With r²SCAN+rVV10, we obtain for a Ta2N(10-10) [P-31m]/TaB(010) [Cmcm] junction a work of separation W_sep of 4.91 J/m², a shortest interatomic distance across the interface of 2.19 Å and a junction contact potential of -0.170 eV. Calculations on a Nb(100) [Im-3m]/SrY2O4(001) [Pnma] junction with r²SCAN+rVV10 yield a shortest interatomic distance across the interface of 2.05 Å and an interface dipole potential step ΔV of 1.60 eV. Calculations on HfB2 on GaAs(001) with r2SCAN meta-GGA yield an interfacial energy γ of 1.66 J/m². With r²SCAN+rVV10 with HSE06 band edges, we obtain for Ni2Si(101) [Pnma]/SrMg2As2(0001) [P-3m1] (remark: this method failed a lab check: a barrier's change between two metals on one substrate) an n-type barrier height of 0.810 eV and a p-type barrier height of 1.05 eV. Calculations on Mo4FeB3 in I4/mcm with r2SCAN meta-GGA yield a B0 of 297 GPa. With r²SCAN with HSE06 band edges, we obtain for SnV on amorphous ZrO2 (remark: a learned potential made the glass; doubtful) a p-type barrier height of 3.71 eV. With r²SCAN+rVV10 with HSE06 band edges, we obtain for Y2Ge2O7(101) [P43212] with a CdTe(110) [F-43m] overlayer, coincidence cell 2 a barrier height for holes going from the film to the substrate of 2.87 eV and a barrier height for electrons going from the substrate to the film of -1.67 eV. Calculations on the AlP0.875Sb0.125/Ge heterojunction (substrate: Ge(110)) with HSE06 + SOC (remark: this method failed a lab check: barrier for electrons) yield a barrier height for electrons going from the first layer to the second layer of 0.241 eV. With r²SCAN+rVV10, we obtain for a TiC(100) [Fm-3m]/CaS(100) [Fm-3m] junction (remark: this method failed a lab check: work of separation) a work of separation W_sep of 0.550 J/m². With r²SCAN+rVV10, we obtain for a BP(110) [F-43m]/BeTe(110) [F-43m] junction a work of separation W_sep of 0.915 J/m², a shortest interatomic distance across the interface of 2.03 Å and an interface dipole potential step ΔV of 1.04 eV. Calculations on CuScSe2 in C2/m with r2SCAN meta-GGA yield a calculated density of 5.33 g cm⁻³, an energy relative to competing phases of -2 meV per atom and a cohesive energy Ec of 4.54 eV per atom. Experiment gives CuScSe2 (trigonal, P-3) a density of 5.39 g/cm³ (X-ray). With r²SCAN+rVV10, we obtain for P63/mmc YSF(0001) on P63/mmc Al5C3N(0001) a work of separation W_sep of 0.771 J/m², a shortest interatomic distance across the interface of 1.82 Å and an interface dipole potential step ΔV of 1.45 eV. Calculations on Al(111) [Fm-3m]/MnTe(10-12) [P63/mmc] with r²SCAN+rVV10 with HSE06 band edges (remark: this method failed a lab check: a barrier's change between two metals on one substrate) yield an n-type barrier height of 0.651 eV and a p-type barrier height of 0.414 eV. Calculations on a MoO2(001) [P42/mnm]/NbN(100) [Fm-3m] junction with r²SCAN+rVV10 yield a work of separation W_sep of 2.25 J/m², a shortest interatomic distance across the interface of 1.99 Å and a junction contact potential of 1.50 eV. Calculations on ZrTi2O in Cmmm with r2SCAN meta-GGA yield a net spin moment of 0.00 μB per atom. Calculations on the CuBiP2Se6 homobilayer (parent space group 148) with r²SCAN+rVV10 yield a normal stiffness of 44.4 GPa/nm, a tangential stiffness of 14.2 GPa/nm and an interlayer distance between facing atomic planes of 3.21 Å. With r²SCAN+rVV10, we obtain for a Cr2AlC(0001) [P63/mmc]/InSe(0001) [P-6m2] junction, coincidence cell 2 (remark: this method failed a lab check: work of separation) a work of separation W_sep of 1.72 J/m². Calculations on an Ag(111) [Fm-3m]/Ge2ON2(100) [Cmc21] junction with r²SCAN+rVV10 (remark: this method failed a lab check: work of separation) yield a work of separation W_sep of 2.08 J/m². Calculations on Ag2BaS2(0001) [P-3m1] with a Rb2PtC2(10-10) [P-3m1] overlayer with r²SCAN+rVV10 with HSE06 band edges yield a barrier height for holes going from the film to the substrate of 1.13 eV and a barrier height for electrons going from the substrate to the film of 0.633 eV. With r²SCAN+rVV10, we obtain for 1L-WSi2N4 supported on PdTe2 a Wad (unrelaxed) of 0.276 J/m², an interlayer spacing at the contact of 3.53 Å, a contact work function of 4.80 eV and a vacuum-level shift ΔE_vac upon sheet adsorption of -0.220 eV. With r2SCAN meta-GGA, we obtain for Mg3Ga2Se6 in R3 a calculated energy gap of 1.83 eV. Calculations on a Cu3VSe4(110) [P-43m]/SiC(110) [F-43m] junction with r²SCAN+rVV10 yield a work of separation W_sep of 1.23 J/m², a shortest interatomic distance across the interface of 1.94 Å and an interface dipole potential step ΔV of -0.828 eV. With r²SCAN+rVV10 with HSE06 band edges, we obtain for P63/mmc Mg(0001) on R-3m NiBr2(0001) (remark: this method failed a lab check: a barrier's change between two metals on one substrate) an n-type barrier height of 1.04 eV and a p-type barrier height of 2.24 eV. Calculations on Hf5Si3 on Si(001) with r²SCAN with HSE06 band edges yield an n-type barrier height of 0.266 eV and a p-type barrier height of 0.853 eV. Calculations on the LiCl(001)–Cu(001) interface with r²SCAN+rVV10 with HSE06 band edges yield an n-type barrier height of 3.70 eV. Calculations on a ZnTe(110) [F-43m]/BaZnO2(10-10) [P3121] junction, coincidence cell 2 with r²SCAN+rVV10 yield a work of separation W_sep of 1.02 J/m², a shortest interatomic distance across the interface of 1.87 Å and an interface dipole potential step ΔV of 1.53 eV. With r²SCAN+rVV10, we obtain for a Ta2O5(100) [C2/c]/MgF2(110) [P42/mnm] junction a work of separation W_sep of 0.974 J/m², a shortest interatomic distance across the interface of 2.01 Å and an interface dipole potential step ΔV of -0.213 eV. Calculations on chalcopyrite-type ZnGeP2 with an optimally tuned hybrid (PBE-based) yield a tuned short-range Fock exchange fraction α of 21.5 % and a Wannier spread Ω of the orbital used for tuning of 3.05 Å². Calculations on I-42m Ag2BaGeS4(100) on Fd-3m Si(111) with r²SCAN+rVV10 with HSE06 band edges yield a barrier height for holes going from the film to the substrate of -0.135 eV and a barrier height for electrons going from the substrate to the film of 0.376 eV. Calculations on a CaI2/WSi2N4 van der Waals heterostructure with HSE06 with r²SCAN's spin-orbit shift yield a calculated bandgap of the bottom layer of 2.73 eV and a calculated bandgap of the top layer of 4.65 eV. With r2SCAN meta-GGA, we obtain for WSi2 on InGaAs2(001) an interfacial energy γ of 1.88 J/m². Calculations on a Ru(10-11) [P63/mmc]/Ag2ZnSiS4(010) [Pc] junction, coincidence cell 2 with r²SCAN+rVV10 (remark: this method failed a lab check: work of separation) yield a work of separation W_sep of 1.83 J/m².